crystal & symmetry & system & functional & result \\
\hline
Ta3Ir2 & P4/mmm & - & PBEsol & density of states within about 0.2 eV of the Fermi level 0.835 states/eV per atom \\
Mo5Nb2 & No. 12 & ε_biax = +1.5% in the (001) plane & r2SCAN & density of states within about 0.2 eV of the Fermi level 0.499 states/eV per atom; energy relative to the unstrained cell 9.895 meV/atom; mean in-plane stress, positive in tension 6.384 GPa \\
Nb3HfCN2 & No. 44 & - & r2SCAN & formation energy -1.16 eV per atom \\
CoNbSe2 & No. 115 & - & rVV10 & lattice constant a 3.781 Å; lattice constant c 6.041 Å; density 5.957 g/cm³; mean distance to the nearest neighbour 2.548 Å; shortest distance from Se to its first shell of neighbours 2.548 Å; longest distance from Se to its first shell of neighbours 2.548 Å \\
Ga3NbCr4 & No. 139 & - & PET-OMat-S (machine-learned potential) & elastic constant C44 92.76 GPa; Poisson's ratio (Hill average) 0.265; longitudinal speed of sound in a polycrystal 5.731 km/s; transverse speed of sound in a polycrystal 3.243 km/s; elastic Debye temperature 441.9 K \\
NpP & P63/mmc & - & PBEsol+SOC & calculated band gap 0.00 eV \\
Re3Si & No. 223 & - & r2SCAN & density of states within about 0.2 eV of the Fermi level 0.877 states/eV per atom \\
Ag2CoI4 & P-42m & spins up-up-down & rVV10 & largest spin moment on one atom 2.277 μB; energy relative to the parallel start -7.507 meV per Co atom \\
Sc2AuGe3 & P3m1 & - & PBEsol & formation energy -0.58 eV per atom \\
Sn2AgSb & No. 123 & - & PBEsol & lattice constant a 4.138 Å; lattice constant c 5.953 Å; density 7.608 g/cm³; mean distance to the nearest neighbour 2.926 Å \\
NiRh2Cs2S4 & No. 67 & - & r2SCAN0 & calculated smallest direct gap 1.232 eV \\
Ca4Zn2N2AsP & Pm & - & MACE-MPA-0+D3(BJ) (machine-learned potential) & formation energy -0.97 eV per atom \\